Within vdW-DF-cx, Sn substituting for Co in L12 TaCo3 [Pm-3m] (1 in 24) is found to have a density of states within about 0.4 eV of the Fermi level of 0.979 states/eV per atom.

Within DFT-LDA, a substitutional zirconium impurity at the iridium site (Zr_Ir) in L10 IrNb (1 out of 16) is found to have a density of states within about 0.4 eV of the Fermi level of 0.744 states/eV per atom.

Within r2SCAN meta-GGA, Si substituting for Ag in L12 Pt3Ag [Pm-3m] (1 in 8) is found to have a density of states within about 0.4 eV of the Fermi level of 0.792 states/eV per atom.

A neutral vacant phosphorus site (Va_P) (6-fold site) in V6HfP4 [P-6m2] (33-atom supercell) was studied in TASK, where its density of states within about 0.4 eV of the Fermi level equals 0.739 states/eV per atom.

La5Ti2O12 [C2/m] was studied in HISS, where its density of states within about 0.4 eV of the Fermi level equals 0.550 states/eV per atom.

A neutral nitrogen interstitial (N_i) in ordered Ba0.5Ca0.5 [R-3m] (32-atom supercell) was studied in DFT (PBEsol), where its density of states within about 0.4 eV of the Fermi level equals 1.411 states/eV per atom.

Within HSE06 hybrid DFT, a substitutional gold impurity at the rhodium site (Au_Rh) in RhNb3 [Pm-3n] (6.25% Au-doped) is found to have a density of states within about 0.4 eV of the Fermi level of 0.612 states/eV per atom.

Mg5Zn [R32] was studied in r2SCAN+SOC (remark: doubtful), where its density of states within about 0.4 eV of the Fermi level equals 0.304 states/eV per atom.

A substitutional cobalt impurity at the nickel site (Co_Ni) in Ni2Ti3Zr2 [C2/m] (1 out of 8) was studied in r2SCAN meta-GGA, where its density of states within about 0.4 eV of the Fermi level equals 1.020 states/eV per atom.

A substitutional sodium impurity at the calcium site (Na_Ca) in calcium ruthenium trioxide [P6322] (1 out of 6) was studied in DFT (PBEsol), where its density of states within about 0.4 eV of the Fermi level equals 0.559 states/eV per atom.

Within GAM, a neutral vacant aluminum site (Va_Al) (next to 8 Al and 4 Ta) in Al5CuTa2 [P4/mmm] (32-atom supercell) is found to have a density of states within about 0.4 eV of the Fermi level of 0.670 states/eV per atom.

Within rev-vdW-DF2, a neutral Hf-on-Ti antisite in HfTiN2 [P63/mmc] (32-atom cell) is found to have a density of states within about 0.4 eV of the Fermi level of 0.140 states/eV per atom.